DFT results

[DFT-PBEsol] Hf1 O6 Sr2 Ti1 (space group Pmm2, No. 25), -3% equibiaxial strain in (001): V/N = 13 A^3/atom
[EAM (force field)] MoNi (space group P-6m2): lowest optical-branch frequency at the BZ center (negative for an imaginary mode) = 90.71 cm-1
[MS2] Ag3 Cl2 F1 (space group I4/mmm, No. 139): formation energy from the elements = -0.5 eV/atom
[DFT-PBE] SrPbP (space group P-6m2), at 2 GPa: lattice parameter along the a axis = 4.831 angstrom, c-axis length = 4.227 angstrom, ρ = 6.333 g/cm3, average nearest-neighbor distance = 3.026 angstrom, minimum distance from P to its nearest neighbors = 2.789 angstrom, first-shell P bond distance (max.) = 2.789 angstrom
[DFT-PBEsol] N2 W1 Zr1 (space group P-6m2, No. 187): D(E) averaged from about 0.2 eV below to about 0.2 eV above EF = 0.377 states/eV per atom, Fermi-surface average of vF = 6.497 10⁵ m/s
[DFT-PBEsol] monoclinic GaAlO3 (space group C2/m), -3% biaxial strain in the (001) plane: electron effective mass m* = 0.32 m_e
[PBE+D3(BJ)] Mo3 Re1 S4 Se4 (space group Pm, No. 6), -1.2% equibiaxial strain in (001): V/N = 18 A^3/atom
[MACE-MPA-0 (machine-learned potential)] HZO (space group P-4m2, No. 115), -1% equibiaxial strain in (001): lowest optical-branch frequency at the BZ center (negative for an imaginary mode) = 63.64 cm-1
[rev-vdW-DF2] 1T-chromium disulfide, +0.8% equibiaxial strain in (0001): D(E) averaged from about 0.2 eV below to about 0.2 eV above EF = 0.665 states/eV per atom, Fermi-surface average of vF = 2.733 10⁵ m/s, DOS spin polarization near EF = 85.43 %, highest spin moment of any atom = 2.326 μ_B, strain energy = 0.864 meV per atom, mean in-plane stress σ∥ (positive = tensile) = 1.204 GPa
[PBE+U] TlInCr4O9 (space group C2/m): lattice parameter along the a axis = 15.85 angstrom, b = 3.842 angstrom, c-axis length = 12.02 angstrom, cell angle beta (conventional cell) = 100.0 degrees
[DFT-r2SCAN] titanium dioxide (space group P6₂22, No. 180): ρ = 2.245 g/cm3, average nearest-neighbor distance = 1.808 angstrom, lattice parameter along the a axis = 5.710 angstrom, c-axis length = 6.274 angstrom, average Ti-site bond length (4 nearest neighbors) = 1.808 angstrom; vs observed: TiO2 (rutile, P42/mnm): density 4.23 g/cm³ (from specific gravity)
[DFT-PBEsol] Hf3 O8 Zr1 (space group Cm, No. 8): V/N = 14 A^3/atom
[DFT-HSE06] Hf2ZrTi2S10, sheet: ionization potential = 6.6 eV
[DFT-r2SCAN] Ag1 Cu2 In1 (space group R-3m, No. 166), at 4.5 GPa: lattice parameter along the a axis = 4.391 angstrom, c-axis length = 21.40 angstrom, ρ = 9.753 g/cm3, average nearest-neighbor distance = 2.615 angstrom, average In-site bond length (14 nearest neighbors) = 2.870 angstrom
[DFT-PBE] Mo2 N3 W1 (space group P-6m2, No. 187): V/N = 10 A^3/atom
[DFT-PBEsol] O6 Pb2 Sn1 Zr1 (space group P4/mmm, No. 123): electron effective mass m* = 0.28 m_e